| Compound | Symmetry | System | Method | Remark | E(ε) − E(0) [meV per atom] | Axial stress under uniaxial loading (tensile positive) [GPa] |
|---|---|---|---|---|---|---|
| arsenic trisulfide (As2S3) | P-1 | under uniaxial strain of -2.25% in the [100] direction | MACE-MPA-0+D3(BJ) (machine-learned potential) | doubtful: a label or description may not fit the structure that was computed | 1.361 | -0.838 |